rock-salt HfC [Fm-3m] / SCAN / volume per atom: 12.3 Å³ per atom
TiSiO₄ [P2, no. 3], +3.6% isotropic strain within the (001) plane / GGA-PBE / volume per atom: 17.4 Å³ per atom